PET-OMat-S (machine-learned potential) run on As4BeCuGe2 in #121 finished: enthalpy of formation = -0.07 eV/atom